Computed values

When orthorhombic Pd12P2H5 (space group Pmm2, orthorhombic) (spin-orbit: if heavy) is calculated with anisotropic Eliashberg theory in r2SCAN, the anisotropic Migdal–Eliashberg critical temperature T_c (r²SCAN, SOC-corrected where applicable) is 13.5 K.
When tetragonal HgGaAlSiAs4 (space group I-4, tetragonal) is calculated with r²SCAN, the modulus of rigidity is 40 GPa and the Young's modulus of elasticity is 101 GPa.